DFT results

1. Ba8Ni2Ag in C2/m: DFT (r2SCAN) volume per atom 49.2 Å^3/atom
2. CsLiPbCl6 in P312: r2SCAN+rVV10 Vzz(Cs) -7.22 ×10²¹ V/m², quadrupole asymmetry parameter for cesium 0.00, absolute value of eQV_zz/h at the cesium nucleus 0.599 MHz, Cs NQR frequency ν_NQR (highest line) 0.128 MHz, Vzz(Li) 0.00 ×10²¹ V/m², Vzz(Pb) -0.49 ×10²¹ V/m²
3. MgRh2Sn4 in R-3m: DFT (r2SCAN) second-order elastic constant C11 124 GPa, second-order elastic constant C12 64.7 GPa, second-order elastic constant C13 55.8 GPa, second-order elastic constant C33 126 GPa, second-order elastic constant C44 34.4 GPa, second-order elastic constant C14 -5.5 GPa
4. Ti2Ta4C3Sb3 in C2/c, 121Sb Mössbauer effect: DFT (r2SCAN) average isomer shift relative to InSb 0.76 mm/s
5. KGd(SO4)2 in P-1: DFT (r2SCAN) energy separation between the spin-up and spin-down valence band maxima 0.00 eV, opposite-spin CBM relative to the overall CBM 1.61 eV
6. NaIO3 (sodium iodate) in P6_3: hybrid DFT (HSE06) computed band-gap energy 5.46 eV
7. Pr2MoTe4O14 in P-1: DFT (r2SCAN) electron band mass 2.00 m_e
8. C7H4Ag3O5P in P2_1/c: r2SCAN+rVV10 volume per atom 10.9 Å^3/atom
9. FrK4Br5 in Immm: r2SCAN+rVV10 conduction-band density-of-states effective mass 0.38 m_e, effective density of states in the conduction band at 300 K 5.9e+18 cm^-3, gap to the next-higher conduction band 1.01 eV, valence-band hole effective mass 1.0 m_e, hole density-of-states effective mass 4.4 m_e, effective density of states at the valence band edge at 300 K 2.3e+20 cm^-3
10. Cs2InSbI6 in R-3: r2SCAN+rVV10 CIELAB lightness L* 62, a* coordinate in CIELAB color space 23, CIE b* 18, colour coordinate C* (CIELAB) 29
11. CaSnB12 in Fm-3m: DFT (r2SCAN) Pugh's ratio B/G 1.82, speed of sound (longitudinal) 9.02 km/s, shear wave velocity 5.08 km/s, vm 5.65 km/s, Debye characteristic temperature 772 K, lower limit of lattice thermal conductivity 2.2 W/m·K
12. Ba3ZnSn3 in C2/m: DFT (r2SCAN) average Bader volume per Ba atom 31.3 Å^3, average Bader volume per Zn atom 24.1 Å^3, average Bader volume per Sn atom 42.9 Å^3